RuPt9Pd2 (No. 123); r2SCAN+D3(BJ)+SOC; density of states within about 0.4 eV of the Fermi energy 1.297 states/eV per atom
Zr3AlC2 MAX phase (P63/mmc), Au substituting for Zr (6-fold site), 1 in 24; r2SCAN+SOC; density of states within about 0.4 eV of the Fermi energy 0.335 states/eV per atom
PdNiGa (P4/nmm), Ag substituting for Pd, 1 in 8; SCAN+rVV10; density of states within about 0.4 eV of the Fermi energy 0.554 states/eV per atom
Cu5SnAs (P4/mmm), neutral As vacancy, 28-atom cell; DFT-PBEsol; density of states within about 0.4 eV of the Fermi energy 0.291 states/eV per atom
Cu3Au-type VPt3, substitutional Al impurity at the Pt site, substituted fraction x = 1/24; r2SCAN+D3(BJ)-ATM; density of states within about 0.4 eV of the Fermi energy 0.793 states/eV per atom; degree of spin polarisation around EF 66.78 %; net magnetic moment of the simulation cell (spin only) 12.64 μ_B; highest spin moment of any atom 1.877 μ_B
TiPdNiAl (F-43m); DFT (LDA); density of states within about 0.4 eV of the Fermi energy 0.791 states/eV per atom
YAu8Al4 (No. 12), neutral H interstitial, cell size N_atoms = 26; DFT-PBEsol; density of states within about 0.4 eV of the Fermi energy 0.321 states/eV per atom
TiNb3 (No. 225), substitutional Zr impurity at the Ti site, substituted fraction x = 1/8; DFT-r2SCAN; density of states within about 0.4 eV of the Fermi energy 1.577 states/eV per atom
Pt5Ag3 (No. 12), substitutional Cu impurity at the Ag site (site 1 of 2), substituted fraction x = 1/9; HISS; density of states within about 0.4 eV of the Fermi energy 0.545 states/eV per atom
Y2ZrInO (P4/mmm), neutral Zr-on-Y antisite, 30-atom cell; OFR2; density of states within about 0.4 eV of the Fermi energy 0.726 states/eV per atom
YbPdPt4 (No. 65); DFT-r2SCAN (remark: doubtful: two programs disagree under PBEsol); density of states within about 0.4 eV of the Fermi energy 0.671 states/eV per atom; E_mix (ref. YbPt5 and YbPd5, both P6/mmm) 9.783 meV/atom
Sr2MgAu4In3 (No. 21), substitutional Cd impurity at the Au site (site 1 of 3), substituted fraction x = 1/12; mBEEF; density of states within about 0.4 eV of the Fermi energy 0.459 states/eV per atom
Ca2Cu3InGa4 (P-4m2), Pb substituting for In, 1 in 4; DFT-HSE06; density of states within about 0.4 eV of the Fermi energy 0.315 states/eV per atom
Rh4CoAl5 (No. 123); DFT-PBEsol; density of states within about 0.4 eV of the Fermi energy 0.318 states/eV per atom; degree of spin polarisation around EF 5.47 %; highest spin moment of any atom 0.339 μ_B
La2PdGe2 (No. 12), substitutional Ni impurity at the Pd site, substituted fraction x = 1/6; DFT-PBEsol; density of states within about 0.4 eV of the Fermi energy 0.682 states/eV per atom
La3HfBi5 (P63/mcm); r2SCAN+SOC; density of states within about 0.4 eV of the Fermi energy 0.301 states/eV per atom